Calculated properties

## BaNi2Bi2 (I4/mmm)
r2SCAN meta-GGA results
number of 5p electrons per barium atom in filled states: 6.0
DOS-weighted average of E − E_F over occupied Ba 5p states: -13.93 eV
number of 3d electrons per nickel atom in filled states: 9.0
DOS-weighted average of E − E_F over occupied Ni 3d states: -1.54 eV
number of 6s electrons per bismuth atom in filled states: 1.8
DOS-weighted average of E − E_F over occupied Bi 6s states: -11.33 eV

## PtTiO4 (I41md)
r2SCAN meta-GGA results
NN Ti–O separation: 1.93 Å
NN Pt–O separation: 1.99 Å

## Ti3NbGa (P21/m)
r2SCAN meta-GGA results
minimum Ti–Ti interatomic distance: 2.72 Å
NN Ti–Ga separation: 2.73 Å
NN Nb–Ga separation: 2.80 Å

## CaLaAl2 (Amm2)
r2SCAN meta-GGA results
V/N: 29.4 A^3/atom

## YBi3S6 (P21/m)
r²SCAN+rVV10 results
Pugh's ductility index (B/G): 2.55
compressional wave velocity: 3.47 km/s
transverse sound velocity: 1.76 km/s
mean sound velocity v_m: 1.97 km/s
θ_D: 201 K
amorphous limit of the lattice thermal conductivity: 0.45 W m⁻¹ K⁻¹

## YSc2Al (P4/mmm)
r2SCAN meta-GGA results
dip position in the reflection spectrum: 410 nm
dip reflectance: 40 %

## MgTi4GaC2 (P-6m2)
r2SCAN meta-GGA results
PDOS(E_F) of titanium 3d orbitals per eV per atom of Ti: 0.70
PDOS(E_F) of gallium 4s orbitals per eV per atom of Ga: 0.026
PDOS(E_F) of gallium 4p orbitals per eV per atom of Ga: 0.16
PDOS(E_F) of carbon 2p orbitals per eV per atom of C: 0.050

## Pd3Pt4Al2 (C2/m)
r2SCAN meta-GGA results
incompressibility: 217 GPa

## RbPbMoF6 (Imma)
r²SCAN+U results
average Bader charge of Rb: 0.93 e
average Bader charge of Pb: 1.62 e
average Bader charge of Mo: 2.15 e
average Bader charge of F: -0.78 e

## Y6Ge2SiTe3 (C2/m)
r²SCAN+rVV10 results
PDOS(E_F) of yttrium 4d orbitals per eV per atom of Y: 0.13
PDOS(E_F) of germanium 4s orbitals per eV per atom of Ge: 0.00
PDOS(E_F) of germanium 4p orbitals per eV per atom of Ge: 0.12
PDOS(E_F) of silicon 3p orbitals per eV per atom of Si: 0.11
PDOS(E_F) of tellurium 5s orbitals per eV per atom of Te: 0.001
PDOS(E_F) of tellurium 5p orbitals per eV per atom of Te: 0.054

## VPd5Au4 (P4/mmm)
r2SCAN meta-GGA results
G-modulus: 47.1 GPa
tensile modulus: 129 GPa
transverse contraction ratio: 0.37
calculated density: 14.4 g/cm^3
bulk modulus of elasticity: 169 GPa
universal anisotropy index A^U: 0.91

## Y4ZnN2S (P-6m2)
r2SCAN meta-GGA results
DOS at E_F: 0.28 per eV per atom

## Ti6InSb (Amm2), 121Sb Mössbauer spectroscopy
r2SCAN meta-GGA results
Sb isomer shift δ (vs. InSb): 2.77 mm/s
signed quadrupole coupling constant (QCC) of Sb: -1.25 mm/s
Sb-site V_zz: 2.85 ×10²¹ V/m²
(V_xx − V_yy)/V_zz at the Sb site: 0.74

## Li4ZnMnO6 (C2)
HSE06 hybrid DFT results
magnitude of the largest Mn magnetic moment within atomic spheres: 2.55 μB
magnitude of the largest O magnetic moment within atomic spheres: 0.35 μB
magnitude of the largest Zn magnetic moment within atomic spheres: 0.24 μB

## CsRbTl2F4 (P2/m)
r2SCAN meta-GGA results
V/N: 23.1 A^3/atom

## C24H36CoN2O8 (P1)
r²SCAN+rVV10 results
formation energy from the elements: -0.33 eV atom⁻¹